First-principles data

BiLiO2 (space group Pmm2, orthorhombic), neutral O vacancy defect (next to 2 Li), +4.5% biaxial strain in the (100) plane of the ordered structure, 32-atom supercell, referenced to the pure elements / PBEsol+D3(BJ) (remark: doubtful: it includes the strain energy of another functional's geometry) / ΔEf: 4.11 eV
AgAu3CuSn3 (space group Pm, monoclinic), neutral Au vacancy defect (site 3 of 3), 32-atom supercell, referenced to the pure elements / DFT-PBEsol (remark: doubtful: it includes the strain energy of another functional's geometry) / ΔEf: 1.01 eV
Sn2SeS3, neutral Sn-on-Se antisite in a sheet, 36-atom cell, from the pure elements / DFT (LDA) (remark: doubtful: it includes the strain energy of another functional's geometry) / ΔEf: 1.35 eV
CdMgSSe (space group R3m, rhombohedral), neutral H interstitial, 28-atom supercell, referenced to the pure elements / DFT-PBEsol (remark: doubtful) / ΔEf: 2.11 eV
ordered Sn0.5Si0.5O2 (space group Cmmm, orthorhombic), neutral Sn antisite on the Si site, 24-atom supercell, referenced to the pure elements / DFT-PBEsol (remark: doubtful) / ΔEf: 3.11 eV
N2TaW (space group Pmm2, orthorhombic), neutral Ta vacancy defect (site 1 of 2), 24-atom supercell, referenced to the pure elements / DFT-r2SCAN / ΔEf: 0.48 eV
RhSi3Th (space group I4mm, tetragonal), neutral Si vacancy defect (5-fold site), 25-atom supercell, referenced to the pure elements / DFT-r2SCAN / ΔEf: 1.67 eV
Al2As3In3P2 (space group Cm, monoclinic), neutral Al vacancy defect (site 2 of 2), 30-atom supercell, referenced to the pure elements / PET-OMat-S (machine-learned potential) / ΔEf: 3.92 eV
N3NbTa2 (space group P-6, hexagonal), neutral Nb antisite on the Ta site (3-fold site), 36-atom supercell, referenced to the pure elements / DFT-PBE / ΔEf: -0.03 eV
MnNiF4 (space group Cmmm), neutral Mn vacancy, 24-atom cell, from the pure elements / DFT-PBEsol (remark: doubtful) / ΔEf: 2.60 eV
CaCH2O3Cl (space group C2/m, monoclinic), neutral Cl vacancy defect, 32-atom supercell, referenced to the pure elements / PET-OMat-S (machine-learned potential) / ΔEf: 2.77 eV
MoS2Se2Ta (space group P3m1, trigonal), neutral Ta vacancy defect, 24-atom supercell, referenced to the pure elements / DFT (LDA) (remark: doubtful: it includes the strain energy of another functional's geometry) / ΔEf: 4.36 eV
CsCl-type CdSr, neutral N interstitial, Sr-rich environment, 32 atoms per supercell / PBE+D3(BJ) (remark: doubtful: it includes the strain energy of another functional's geometry) / ΔEf: -0.35 eV
ordered Si0.5Ge0.5 (space group Pm, monoclinic), neutral Ge self-interstitial, Si-rich environment, 32 atoms per supercell / DFT-PBE (remark: doubtful) / ΔEf: 2.92 eV
anti-rutile NTi2, neutral N vacancy defect, Ti-rich environment, 24 atoms per supercell / DFT-PBE / ΔEf: 0.26 eV
ordered In0.25Ga0.75Sb (space group P-43m, cubic), neutral Sb antisite on the Ga site, 32-atom supercell, referenced to the pure elements / PET-MAD-S 1.6 (machine-learned potential) / ΔEf: 1.60 eV
CNNbTa (space group R3m, rhombohedral), neutral C self-interstitial, 28-atom supercell, referenced to the pure elements / DFT-PBEsol / ΔEf: 4.39 eV
AgInS2 (space group Fdd2, orthorhombic), neutral S vacancy defect, in-plane strain: -1% biaxial, plane: (110), cell size: 32 atoms, μi = μi(pure element) / DFT-PBEsol / ΔEf: 1.91 eV
GeMg2O6Si (space group R3, rhombohedral), neutral Si antisite on the Ge site, 40-atom supercell, referenced to the pure elements / MACE-MPA-0 (machine-learned potential) / ΔEf: -2.77 eV
Si4TaW (space group C2/m, monoclinic), neutral Si vacancy defect (next to 5 Si, 2 Ta and 3 W), 36-atom supercell, referenced to the pure elements / DFT-PBE / ΔEf: 2.76 eV
Ge3Si2Sn (space group I-4m2, tetragonal), neutral Ge vacancy defect (next to 4 Si), 54-atom supercell, referenced to the pure elements / DFT-PBEsol (remark: doubtful) / ΔEf: 2.56 eV
KCo2In9 (space group P6/mmm), neutral Co vacancy, 24-atom cell, from the pure elements / DFT-PBEsol (remark: doubtful: it includes the strain energy of another functional's geometry) / ΔEf: 0.57 eV
Ge5SiN8 (space group I-4), neutral Cu interstitial, 28-atom cell, from the pure elements / DFT-PBEsol / ΔEf: 5.83 eV
monoclinic O3W (space group P2_1/c, monoclinic), neutral W vacancy defect (site 1 of 2), O-rich environment, 32 atoms per supercell / DFT-r2SCAN (remark: doubtful: it includes the strain energy of another functional's geometry) / ΔEf: 3.60 eV